With r2SCAN+rVV10//rev-vdW-DF2, we obtain for CH₂CHCHCH₂* + O* → CH₂CHCCH₂* + OH* on Mo(110) (remark: not checked against measurements) a reaction energy (each species adsorbed separately) of 0.55 eV.